{"formula": "near-interface O vacancy in a-SiO₂/β-Ga₂O₃(2̄01)", "case": "6.1 Å into the β-Ga2O3 from interface 1, total charge +1, reaction: H in the O vacancy → the vacancy + H on a nearby anion", "xc": "r2SCAN", "remark": "one path at one site in one model; only H's modes are counted; not checked against measurements", "ZPE correction to the forward barrier (H) [eV]": -0.049, "forward-barrier shift from zero-point motion with deuterium [eV]": -0.035, "zero-point shift of the backward barrier, protium [eV]": -0.161, "ZPVE correction to the reverse reaction barrier with D [eV]": -0.114, "change in reaction energy due to zero-point energy, for hydrogen [eV]": 0.111, "ZPE(final state) − ZPE(initial state), D isotope [eV]": 0.079}
{"formula": "Si dangling bond backed by two C and one N near the nitrided SiO₂/4H-SiC(112̄0) interface", "case": "0.6 Å into the 4H-SiC from interface 1, total charge 0, reaction: Si-H + NH3 → Si-NH2 + H2", "xc": "r2SCAN", "remark": "one path at one site in one model; the bonds that change differ from those named; only H's modes are counted, with one too many at the saddle; not checked against measurements", "ZPE correction to the forward barrier (H) [eV]": -0.004, "forward-barrier shift from zero-point motion with deuterium [eV]": -0.003, "zero-point shift of the backward barrier, protium [eV]": 0.175, "ZPVE correction to the reverse reaction barrier with D [eV]": 0.124}